At the rev-vdW-DF2 level, Sn8AuAg23 (P4/mmm, #123) (remark: doubtful) shows an average DOS within approximately ±0.4 eV of the Fermi level of 0.289 states/eV per atom. According to r2SCAN, Sc5CO5 (C2/m, #12) has an average DOS within approximately ±0.4 eV of the Fermi level of 0.184 states/eV per atom. At the PBEsol level, phosphorus substituting for sulfur (P_S) (next to 3 Ba, 1 Ca and 2 Sr) in CaSrBa2S4 (P2/m, #10) (1 out of 16) shows a total spin moment per cell of 1 μB and a maximum site-projected spin moment of 0.573 μB. According to r2SCAN, a freestanding sheet of Bi2Te3 has a lattice constant a of 4.392 Å, a b-axis length of 11.02 Å and a thickness d from the bottommost to the topmost atom of 6.577 Å. According to r2SCAN, a neutral oxygen self-interstitial (O_i) in NiK3O2 (P42/mnm, #136) (24-atom cell, chemical potentials of the pure elements) has an energy of formation of -2.16 eV. According to PET-OMat-S (machine-learned potential), neutral antisite silver on the platinum sublattice (Ag_Pt) in AgPt4Ca (F-43m, #216) (24-atom cell, chemical potentials of the pure elements) has an energy of formation of 0.63 eV. According to PBEsol, Li4Nb4S7O (Cm) has a conduction-band effective mass of 0.82 m_0. At the HSE06 level, TiTlCs2Br6 (I4/mmm, #139) shows a calculated energy separation between the highest filled and lowest empty states of 2.644 eV and a maximum site-projected spin moment of 0.914 μB. At the PBEsol level, the ZnAg2Sc (110) surface (P4mm, #99) (4.7 Å thick film) shows an E_surf of 1.09 J/m^2. According to PET-OMat-S+D3(BJ) (machine-learned potential), boron substituting for aluminum (B_Al) (site 1 of 3) in Al3Ga2In3As8 (Cm, #8) (1 out of 9) has a substitutional energy of 1.65 eV. At the HISS level, NiNbSi2 (P4/nmm, #129) shows a calculated bandgap energy of 0.00 eV. At the mBEEF level, lead substituting for magnesium (Pb_Mg) (next to 9 In and 3 Mg) in In3Mg4 (P63/m, #176) (1 out of 16) (remark: doubtful: it includes the strain energy of another functional's geometry) shows a substitutional energy of 0.49 eV.